AuBi2PtSr in P2_1/m, monoclinic; r2SCAN+rVV10; mean Bader basin volume V_Bader of Sr 20.9 Å^3; mean Bader basin volume V_Bader of Pt 25.2 Å^3; mean Bader basin volume V_Bader of Au 30.2 Å^3; mean Bader basin volume V_Bader of Bi 28.2 Å^3
BaNi2Al9 in P6/mmm; r2SCAN meta-GGA; intensity reflection coefficient at 450 nm 63 %; intensity reflection coefficient at 550 nm 64 %; intensity reflection coefficient at 633 nm 65 %; intensity reflection coefficient at 650 nm 65 %
SrCa3Ni in P-1; r2SCAN+rVV10; elastic constant C11 30.4 GPa; elastic constant C12 11.9 GPa; elastic constant C13 9.7 GPa; elastic constant C22 39.2 GPa; elastic constant C23 12.2 GPa; elastic constant C33 41.0 GPa
In4Li5 in P-3m1, trigonal; r2SCAN meta-GGA; ε″ (interband, 3 eV) 25; ε″ (interband, 5 eV) 2.9
CuScSe2 in C2/m, monoclinic; r2SCAN shifted to the HSE06 gap; calculated energy difference ΔE (absorption onset minus band gap) 0.12 eV; photon energy at which the direct absorption coefficient reaches 10 μm⁻¹ 2.30 eV; α_direct at λ = 589 nm 4.2 per μm; η_max of an ideal 0.5 μm thick solar cell (direct transitions only) 29.0 %
Ba3Ni2Zn4 in C2/m, monoclinic; r2SCAN meta-GGA; ε″ (interband, 0.5 eV) 67; ε″ (interband, 0.75 eV) 44; ε″ (interband, 1 eV) 29; ε″ (interband, 1.25 eV) 24; ε″ (interband, 1.5 eV) 20; ε″ (interband, 2 eV) 14
Au2ScSr in P4/mmm, tetragonal; r2SCAN meta-GGA; V_zz at the Sr nucleus -7.45 ×10²¹ V/m²; η of the EFG at Sr 0.00; absolute value of the nuclear quadrupole coupling constant of strontium 54.9 MHz; maximum strontium nuclear quadrupole resonance (NQR) frequency 9.16 MHz; V_zz at the Sc nucleus 1.49 ×10²¹ V/m²; η of the EFG at Sc 0.00
O6RhWYb2 in C2/m, monoclinic; r2SCAN+U; W 5d electron count per atom (filled states) 3.0; occupied W 5d band center relative to the Fermi level -6.87 eV; O 2p electron count per atom (filled states) 4.9; occupied O 2p band center relative to the Fermi level -5.28 eV
B2CaNi7Sr2 in R-3m, rhombohedral; r2SCAN meta-GGA; ΔE_f -0.22 eV per atom
SrSnN in P4/nmm; r2SCAN meta-GGA; ⟨ε_2^inter⟩ (800–2500 nm) 4.8
F7Fr3Se in P4/mbm, tetragonal; r2SCAN meta-GGA; distance between the nearest selenium and fluorine atoms 1.94 angstrom; distance between the nearest francium and fluorine atoms 3.05 angstrom
InSbV6 in Pm-3, cubic; r2SCAN meta-GGA; volume-normalized absorption cross section of a small nanosphere in water (400–700 nm) 11 μm²/μm³; volume-normalized absorption cross section of a small nanosphere in water (700–1350 nm) 3.9 μm²/μm³